Simulation summary

Within r2SCAN-D4//ωB97X-D3(BJ), the gas-phase ligand exchange SiHF3 + AlH3 → SiH2F2 + AlH2F (remark: not checked against measurements) is found to have an activation enthalpy at 298 K (from separated reactants, singlet path) of -11.7 kJ/mol.
Within ωB97M-V//ωB97X-D3(BJ), the protonolysis reaction TaI$_{5}$(g) + PH$_{3}$(g) → Ta(PH$_{2}$)I$_{4}$(g) + HI(g) (remark: this method missed its lab check on activation energies) is found to have an activation enthalpy at 298 K (from separated reactants, singlet path) of 68.6 kJ/mol.
Within PW6B95-D3(BJ)//ωB97X-D3(BJ), the gas-phase ligand exchange Ti(C2H5)Cl3 + Zn(C2H5)2 → Ti(C2H5)2Cl2 + Zn(C2H5)Cl (remark: not checked against measurements; the saddle lies below the separated products; a lower saddle may exist) is found to have an activation enthalpy at 298 K (from separated reactants, singlet path) of -6.0 kJ/mol.
Within ωB97M-V//ωB97X-D3(BJ), the protonolysis reaction Zr(NH$_{2}$)Cl$_{3}$(g) + NH$_{3}$(g) → Zr(NH$_{2}$)$_{2}$Cl$_{2}$(g) + HCl(g) (remark: this method missed its lab check on activation energies; the saddle lies below the separated products; a lower saddle may exist) is found to have an activation enthalpy at 298 K (from separated reactants, singlet path) of 75.7 kJ/mol.
Within PW6B95-D3(BJ)//ωB97X-D3(BJ), the gas-phase oxidative addition of CH3CH2I to RhCl3 to form Rh(C2H5)Cl3I (remark: the same calculation in ωB97M-V missed its lab check on activation energies; a ground state's spin is unsure; backside and radical paths weren't searched) is found to have an activation enthalpy at 298 K (from separated reactants, triplet path) of 12.3 kJ/mol.
the gas-phase reaction Sn(N(CH$_{3}$)$_{2}$)4 + Si$_{2}$H$_{6}$ → SnH(N(CH$_{3}$)$_{2}$)3 + CH$_{3}$N(CH$_{3}$)SiH$_{2}$SiH$_{3}$ was studied in ωB97M-V//ωB97X-D3(BJ) (remark: not checked against measurements), where its activation enthalpy at 298 K (from separated reactants, singlet path) equals 28.6 kJ/mol.
W(CO)$_{5}$ + HF → WHF(CO)$_{5}$ (gas phase, oxidative addition) was studied in CCSD(T)//ωB97X-D3(BJ) (remark: the same calculation in ωB97M-V missed its lab check on activation energies; its basis overbinds saddles with such heavy atoms, so the barrier is probably too low), where its activation enthalpy at 298 K (from separated reactants, singlet path) equals 60.2 kJ/mol.
the metathesis reaction ZrH$_{2}$Cl$_{2}$ + SiH$_{4}$ → ZrH$_{3}$Cl + SiH$_{3}$Cl in the gas phase was studied in r2SCAN-D4//ωB97X-D3(BJ) (remark: not checked against measurements; the saddle lies below the separated products), where its activation enthalpy at 298 K (from separated reactants, singlet path) equals 92.8 kJ/mol.
the gas-phase reaction MoO2I2 + (CH3)2NNH2 → MoO2(CH3N(CH3)NH)I + HI was studied in r2SCAN-D4//ωB97X-D3(BJ) (remark: the same calculation in ωB97M-V missed its lab check on activation energies; the saddle lies below the separated products), where its activation enthalpy at 298 K (from separated reactants, singlet path) equals -2.1 kJ/mol.
the gas-phase reaction RhCl3 + HBr → RhBrCl2 + HCl was studied in r2SCAN-D4//ωB97X-D3(BJ) (remark: the same calculation in ωB97M-V missed its lab check on activation energies; the saddle lies below the separated products; a ground state's spin is unsure), where its activation enthalpy at 298 K (from separated reactants, singlet path) equals -34.5 kJ/mol.
Within PBE0-D3(BJ)//ωB97X-D3(BJ), the gas-phase abstraction MoH2(EtCp)2 + CH3 → MoH2(cyclo[C(CHCH3)CHCHCHCH])(EtCp) + CH4 (remark: the same calculation in ωB97M-V missed its lab check on activation energies) is found to have an activation enthalpy at 298 K (from separated reactants, doublet path) of 22.6 kJ/mol.
Within PBE0-D3(BJ)//ωB97X-D3(BJ), the gas-phase ligand exchange Cu(P(CH3)3)(acac) + SiH3N(CH3)2 → Cu(N(CH3)2)(P(CH3)3) + SiH3OC(CH3)(CHC(CH3)(O)) (acac: acetylacetonate) (remark: not checked against measurements; the saddle lies below the separated products) is found to have an activation enthalpy at 298 K (from separated reactants, singlet path) of 25.5 kJ/mol.
the gas-phase protolysis MoCl2F2 + HF → MoClF3 + HCl was studied in r2SCAN-D4//ωB97X-D3(BJ) (remark: the same calculation in ωB97M-V missed its lab check on activation energies), where its activation enthalpy at 298 K (from separated reactants, triplet path) equals 30.0 kJ/mol.
the protonolysis reaction SiH(CH$_{3}$)$_{3}$(g) + HBr(g) → SiHBr(CH$_{3}$)$_{2}$(g) + CH$_{4}$(g) was studied in CCSD(T)//ωB97X-D3(BJ) (remark: the same calculation in ωB97M-V missed its lab check on activation energies; its basis overbinds saddles with such heavy atoms, so the barrier is probably too low), where its activation enthalpy at 298 K (from separated reactants, singlet path) equals 145.7 kJ/mol.
Within r2SCAN-D4//ωB97X-D3(BJ), the gas-phase ligand exchange SiH2I2 + SiH2I2 → SiHI3 + SiH3I (remark: not checked against measurements) is found to have an activation enthalpy at 298 K (from separated reactants, singlet path) of 154.9 kJ/mol.
SiH$_{2}$Br$_{2}$(g) + SiH$_{4}$(g) → 2 SiH$_{3}$Br(g) was studied in CCSD(T)//ωB97X-D3(BJ) (remark: not checked against measurements; its basis overbinds saddles with such heavy atoms, so the barrier is probably too low), where its activation enthalpy at 298 K (from separated reactants, singlet path) equals 179.0 kJ/mol.